First-principles data

matlockite PbFCl by r²SCAN -> lowest Γ-point phonon frequency excluding acoustic modes (imaginary reported as negative) 45.49 1/cm